DFT results

crystal & space group & functional & calculated least direct gap [eV] & calculated band gap with spin-orbit coupling [eV] \\
\hline
CoH$_{6}$K$_{2}$Li & P-3m1 & HSE06 & 4.54 & 4.48 \\